Simulation summary

Calculations on the reaction O-H* + O-Hf(NEtMe)3* → (O)2Hf(NEtMe)2* + HNEtMe (later ligand exchange; following O-H* + Hf(NEtMe)4 → O-Hf(NEtMe)3* + HNEtMe; the grafted Hf is bonded to one O and two OH of the surface) on hydroxylated α-Al2O3(0001), with 15.3 bridging OH per nm² (1.37 nm² cell) with RPBE//r2SCAN+rVV10 (remark: r2SCAN+rVV10 missed its lab check on barriers; the path ends above the lowest product, and the step's own rise may be far lower) yield an overall barrier (largest rise from any state to a later one, desorption included) of 0.12 eV.
With rev-vdW-DF2//r2SCAN+rVV10, we obtain for the ligand transfer F* + Sn(acac)2 → acac* + SnF(acac), which hands acac to a top Mg atom (originally bonded to 5 F) on MgF2(110) surface (1.58 nm² cell) (remark: r2SCAN+rVV10 missed its lab check on barriers; a lower path may exist; a more strongly bound state lies off this path; the saddle may be that of another motion) an overall barrier (largest rise from any state to a later one, desorption included) of 0.92 eV.